Computed values

compound  symmetry  system  theory  remark  result
ZnF2(110) slab  -  ligand transfer F* + NbCl5 → Cl* + NbFCl4, which hands Cl to a top Zn atom (originally bonded to 5 F), periodic surface cell, 1.65 nm² in area  r2SCAN+rVV10  -  zero-point energy correction to the pre-reaction adsorption energy 0.03 eV
Cu2O  Pn-3m  interstitial H, net spin 1 μB at charge 0 and 0 μB at charge -1, in a metastable form at charge 0  r2SCAN  such energies were too low in their lab check  Eem for electron capture at q = 0 (vertical, if radiative) 0.35 eV; vertical electron photoionization energy of the defect in charge state -1 0.56 eV; vertical transition energy for radiative hole capture, initial charge state -1 0.23 eV; vertical optical ionization energy, hole to the valence band, initial charge state 0 0.44 eV
amorphous Ga-Zn oxide (Ga:Zn = 1:1)  -  Ga atom (bonded to 4 O; 3.61 Å from the defect) at an O vacancy holding one H (charge +1; as H on metal; the missing O was bonded to 2 Ga and 1 Zn; nearest metals Ga at 1.8 Å, Ga at 2.7 Å, Zn at 3.0 Å, Zn at 3.5 Å and Ga at 3.6 Å)  r2SCAN  such values missed their lab check; a learned potential made the glass  ⁷¹Ga quadrupole coupling constant (C_Q) 19.7 MHz; ηQ 0.55
amorphous indium gallium oxide with an atomic In:Ga ratio of 3:1  -  O atom (bonded to 1 In and 2 Ga; 2.69 Å from the defect) at an O vacancy (charge 0; the missing O was bonded to 3 In and 1 Ga; nearest metals In at 1.8 Å, In at 2.0 Å, Ga at 2.1 Å, In at 2.7 Å and Ga at 3.7 Å)  HSE06 on r2SCAN geometries  such values missed their lab check; a learned potential made the glass; it may ionize in a larger cell  ¹⁷O C_Q 5.45 MHz
Ti(CH3)Cl3 on Cl-covered, Si-terminated TiSi2(111) (C54 phase, Cl coverage 10.3 nm⁻²)  -  slab area 1.36 × 10⁻¹⁴ cm² per cell  RPBE//rev-vdW-DF2  the same calculation in rev-vdW-DF2 missed its lab check on clean surfaces; the surface itself rearranges; the layer rearranges into a lower form than its reference; it may split as it lands; the layer has a lower arrangement that the search missed; may include a further rebuilding of the surface  ΔE_ads (negative for stable adsorption) 0.23 eV
uncovered (100) face of copper  -  N atom (bonded to O, and to 4 Cu of the surface) of intact adsorbed NO, adsorption density 0.99 nm⁻²  RPBE ΔSCF on r2SCAN+rVV10 geometries  -  N 1s BE (vs. EF, one-point calibration to experiment) 399.22 eV
amorphous In-Ga-Zn oxide (In:Ga:Zn = 10:1:1)  -  In atom (bonded to 6 O; 3.05 Å from the defect) at interstitial H (charge -1; as a hydroxyl; nearest metals In at 2.7 Å, In at 2.8 Å, In at 2.8 Å, In at 3.0 Å and In at 3.0 Å)  r2SCAN  not checked against measurements; a learned potential made the glass; metals trap two of the electrons, and in HSE06 such forms are almost never as stable as charge +1; includes a lasting rearrangement of the glass; without the cell's charged background, about 0.2 eV higher per unit of positive charge; with the core hole its sign may differ  In 1s BE shift (initial state only) vs. mean In BE of the defect-free film -0.01 eV; ΔEB(In 1s, initial state) with respect to the same site in the defect-free cell 0.08 eV
gas-phase adduct of Zn(C2H5)(OH) with H2O preceding protonolysis to Zn(OH)2 and C2H6  -  S = 0  PW6B95-D3(BJ)//ωB97X-D3(BJ)  not checked against measurements  H(298 K) − ΣH(free reactants, 298 K) -41.7 kJ/mol